First-principles data

* Y-doped polar orthorhombic Hf0.5Zr0.5O2 (Pca2₁) with Y on 12.5% of cation sites and charge-compensating vacancies on 3.12% of O sites, 0 GPa, one Hf14Zr14Y4O62 quasirandom supercell, spatially uniform +P to −P switching, tetragonal pathway: HSE06 on r2SCAN+rVV10 geometries (remark: not checked against measurements; the reversed state isn't stable) barrier to reach the tetragonal phase 20.6 meV per formula unit
* polar orthorhombic (Pca21) HfO2 with Mg on 9.38% of the cation sites and compensating vacancies on 4.69% of the O sites, stress-free, one quasi-random Hf29Mg3O61 cell, uniform polarization reversal through the tetragonal structure: HSE06 on r2SCAN+rVV10 geometries (remark: not checked against measurements; the tetragonal structure is distorted; the reversed state isn't stable) barrier to reach the tetragonal phase 23.7 meV per formula unit
* polar orthorhombic (Pca21) ZrO2 with Ba on 3.12% of the cation sites and compensating vacancies on 1.56% of the O sites, (111) film at +2% biaxial strain, one quasi-random Zr31BaO63 cell, uniform polarization reversal through the tetragonal structure: HSE06 on r2SCAN+rVV10 geometries (remark: not checked against measurements; the reversed state isn't stable) barrier to reach the tetragonal phase 21.7 meV per formula unit
* Fe-doped polar orthorhombic ZrO2 (Pca2₁) with Fe on 12.5% of cation sites and charge-compensating vacancies on 3.12% of O sites, 0 GPa, one Zr28Fe4O62 quasirandom supercell, spatially uniform +P to −P switching, tetragonal pathway: HSE06 on r2SCAN+rVV10 geometries (remark: not checked against measurements; the reversed state isn't stable) barrier to reach the tetragonal phase 18.9 meV per formula unit
* polar orthorhombic (Pca21) Hf0.5Zr0.5O2 with Sr on 6.25% of the cation sites and compensating vacancies on 3.12% of the O sites, stress-free, one quasi-random Hf15Zr15Sr2O62 cell, uniform polarization reversal through the tetragonal structure: HSE06 on r2SCAN+rVV10 geometries (remark: not checked against measurements; the tetragonal structure is distorted; the reversed state isn't stable) barrier to reach the tetragonal phase 33.6 meV per formula unit
* orthorhombic Pca2_1 Hf0.5Zr0.5O2 with La and Si on 12.5% and 6.25% of the cation sites and compensating V_O on 3.12% of the O sites, 0 GPa, one Hf13Zr13La4Si2O62 quasirandom supercell, spatially uniform +P to −P switching, tetragonal pathway: r2SCAN+rVV10 (remark: not checked against measurements; the tetragonal structure is distorted; the reversed state isn't stable) barrier to reach the tetragonal phase 14.5 meV per formula unit
* orthorhombic Pca2_1 Hf0.5Zr0.5O2 with La and Al on 6.25% and 6.25% of the cation sites and compensating V_O on 3.12% of the O sites, 0 GPa, one Hf14Zr14La2Al2O62 quasirandom supercell, spatially uniform +P to −P switching, tetragonal pathway: r2SCAN+rVV10 (remark: not checked against measurements; the polar phase is strongly distorted; the tetragonal structure is distorted; the reversed state isn't stable) barrier to reach the tetragonal phase 7.5 meV per formula unit
* Gd-doped polar orthorhombic Hf0.5Zr0.5O2 (Pca2₁) with Gd on 18.8% of cation sites and charge-compensating vacancies on 4.69% of O sites, 0 GPa, one Hf13Zr13Gd6O61 quasirandom supercell, spatially uniform +P to −P switching, tetragonal pathway: r2SCAN+rVV10 (remark: not checked against measurements; the polar phase is strongly distorted; a more distorted form of the stress-free polar phase is lower; the tetragonal structure is distorted; the reversed state isn't stable) barrier to reach the tetragonal phase 5.2 meV per formula unit
* polar orthorhombic (Pca21) HfO2 with Nd on 18.8% of the cation sites and compensating vacancies on 4.69% of the O sites, stress-free, one quasi-random Hf26Nd6O61 cell, uniform polarization reversal through the tetragonal structure: r2SCAN+rVV10 (remark: not checked against measurements; the polar phase is strongly distorted; the tetragonal structure is distorted; the reversed state isn't stable) barrier to reach the tetragonal phase 34.9 meV per formula unit
* orthorhombic Pca2_1 ZrO2 with Y and Gd on 6.25% and 6.25% of the cation sites and compensating V_O on 3.12% of the O sites, 0 GPa, one Zr28Y2Gd2O62 quasirandom supercell, spatially uniform +P to −P switching, tetragonal pathway: r2SCAN+rVV10 (remark: not checked against measurements; a more distorted form of the stress-free polar phase is lower; the reversed state isn't stable) barrier to reach the tetragonal phase 4.7 meV per formula unit
* orthorhombic Pca2_1 ZrO2 with Gd and Ge on 12.5% and 6.25% of the cation sites and compensating V_O on 3.12% of the O sites, 0 GPa, one Zr26Gd4Ge2O62 quasirandom supercell, spatially uniform +P to −P switching, tetragonal pathway: HSE06 on r2SCAN+rVV10 geometries (remark: not checked against measurements; the polar phase is strongly distorted; the tetragonal structure is distorted; the reversed state isn't stable) barrier to reach the tetragonal phase 10.7 meV per formula unit
* polar orthorhombic (Pca21) ZrO2 with Si on 6.25% of the cation sites, stress-free, one quasi-random Zr30Si2O64 cell, uniform polarization reversal through the tetragonal structure: HSE06 on r2SCAN+rVV10 geometries (remark: not checked against measurements; the reversed state isn't stable) barrier to reach the tetragonal phase 8.1 meV per formula unit
* polar orthorhombic ZrO2 containing Ge on 6.25% of cation sites and uncompensated V_O on 3.12% of O sites, 0 GPa, one Zr30Ge2O62 quasirandom supercell, spatially uniform +P to −P switching, tetragonal pathway: HSE06 on r2SCAN+rVV10 geometries (remark: not checked against measurements; the tetragonal structure is distorted; the reversed state isn't stable) barrier to reach the tetragonal phase 21.6 meV per formula unit
* orthorhombic Pca2_1 Hf0.5Zr0.5O2 with Al and Ge on 12.5% and 6.25% of the cation sites and compensating V_O on 3.12% of the O sites, 0 GPa, one Hf13Zr13Al4Ge2O62 quasirandom supercell, spatially uniform +P to −P switching, tetragonal pathway: r2SCAN+rVV10 (remark: not checked against measurements; the polar phase is strongly distorted; the tetragonal structure is distorted; the reversed state isn't stable) barrier to reach the tetragonal phase 12.3 meV per formula unit
* Nd-doped polar orthorhombic ZrO2 (Pca2₁) with Nd on 12.5% of cation sites and charge-compensating vacancies on 3.12% of O sites, 0 GPa, one Zr28Nd4O62 quasirandom supercell, spatially uniform +P to −P switching, tetragonal pathway: r2SCAN+rVV10 (remark: not checked against measurements; the polar phase is strongly distorted; the tetragonal structure is distorted; the reversed state isn't stable) barrier to reach the tetragonal phase 5.5 meV per formula unit
* polar orthorhombic (Pca21) ZrO2 with Bi on 18.8% of the cation sites and compensating vacancies on 4.69% of the O sites, stress-free, one quasi-random Zr26Bi6O61 cell, uniform polarization reversal through the tetragonal structure: r2SCAN+rVV10 (remark: not checked against measurements; a more distorted form of the stress-free polar phase is lower; the tetragonal structure is distorted; the reversed state isn't stable) barrier to reach the tetragonal phase 27.0 meV per formula unit
* polar orthorhombic (Pca21) Hf0.5Zr0.5O2 with Ga on 12.5% of the cation sites and compensating vacancies on 3.12% of the O sites, stress-free, one quasi-random Hf14Zr14Ga4O62 cell, uniform polarization reversal through the tetragonal structure: r2SCAN+rVV10 (remark: not checked against measurements; the tetragonal structure is distorted; the reversed state isn't stable) barrier to reach the tetragonal phase 13.0 meV per formula unit
* Y-doped polar orthorhombic ZrO2 (Pca2₁) with Y on 12.5% of cation sites and charge-compensating vacancies on 3.12% of O sites, 0 GPa, one Zr28Y4O62 quasirandom supercell, spatially uniform +P to −P switching, tetragonal pathway: HSE06 on r2SCAN+rVV10 geometries (remark: not checked against measurements; a more distorted form of the stress-free polar phase is lower; the reversed state isn't stable) barrier to reach the tetragonal phase 6.7 meV per formula unit
* Ca-doped polar orthorhombic ZrO2 (Pca2₁) with Ca on 3.12% of cation sites and charge-compensating vacancies on 1.56% of O sites, ε = +3% (biaxial), (111) film, Zr31CaO63 SQS supercell, uniform P reversal along the tetragonal-mediated path: HSE06 on r2SCAN+rVV10 geometries (remark: not checked against measurements; the tetragonal structure is distorted; the reversed state isn't stable) barrier to reach the tetragonal phase 10.1 meV per formula unit
* Nd-doped polar orthorhombic HfO2 (Pca2₁) with Nd on 12.5% of cation sites and charge-compensating vacancies on 3.12% of O sites, 0 GPa, one Hf28Nd4O62 quasirandom supercell, spatially uniform +P to −P switching, tetragonal pathway: r2SCAN+rVV10 (remark: not checked against measurements; the polar phase is strongly distorted; the tetragonal structure is distorted; the reversed state isn't stable) barrier to reach the tetragonal phase 20.7 meV per formula unit
* Sm-doped polar orthorhombic Hf0.5Zr0.5O2 (Pca2₁) with Sm on 18.8% of cation sites and charge-compensating vacancies on 4.69% of O sites, 0 GPa, one Hf13Zr13Sm6O61 quasirandom supercell, spatially uniform +P to −P switching, tetragonal pathway: HSE06 on r2SCAN+rVV10 geometries (remark: not checked against measurements; the polar phase is strongly distorted; a more distorted form of the stress-free polar phase is lower; the tetragonal structure is distorted; the reversed state isn't stable) barrier to reach the tetragonal phase 4.4 meV per formula unit
* polar orthorhombic (Pca21) Hf0.5Zr0.5O2 with Y on 12.5% of the cation sites, Ce on 6.25% of the cation sites and compensating vacancies on 3.12% of the O sites, stress-free, one quasi-random Hf13Zr13Y4Ce2O62 cell, uniform polarization reversal through the tetragonal structure: HSE06 on r2SCAN+rVV10 geometries (remark: not checked against measurements; the polar phase is strongly distorted; a more distorted form of the stress-free polar phase is lower; the reversed state isn't stable) barrier to reach the tetragonal phase 8.7 meV per formula unit
* orthorhombic Pca2_1 ZrO2 with Gd and Ga on 6.25% and 6.25% of the cation sites and compensating V_O on 3.12% of the O sites, 0 GPa, one Zr28Gd2Ga2O62 quasirandom supercell, spatially uniform +P to −P switching, tetragonal pathway: r2SCAN+rVV10 (remark: not checked against measurements; the reversed state isn't stable) barrier to reach the tetragonal phase 1.7 meV per formula unit